Simulation summary

PET-OMat-S (machine-learned potential) run on ScInAl2N4 [C2/m, no. 12], at 4 GPa finished: mean lattice thermal conductivity at 300 K = 12.71 W/(m K), mean lattice thermal conductivity at 300 K with a single isotope of each element = 12.72 W/(m K)
PET-OMat-S (machine-learned potential) run on MgCdAs4 [P222_1, no. 17], 2 + 2 superlattice finished: mean lattice thermal conductivity at 300 K = 1.869 W/(m K), mean lattice thermal conductivity at 300 K with a single isotope of each element = 1.879 W/(m K)
PET-OMAD-S (machine-learned potential) run on Ba2Ca2Sb2O [I4/mmm, no. 139] finished: mean lattice thermal conductivity at 300 K = 2.563 W/(m K), lattice thermal conductivity across the c axis at 300 K = 3.172 W/(m K), lattice thermal conductivity along the c axis at 300 K = 1.345 W/(m K), mean lattice thermal conductivity at 300 K with a single isotope of each element = 2.576 W/(m K)
DFT (r2SCAN) run on MgZn2O3 [P-3m1, no. 164] finished: mean lattice thermal conductivity at 300 K = 8.998 W/(m K), lattice thermal conductivity across the c axis at 300 K = 9.592 W/(m K), lattice thermal conductivity along the c axis at 300 K = 7.811 W/(m K), mean lattice thermal conductivity at 300 K with a single isotope of each element = 9.165 W/(m K)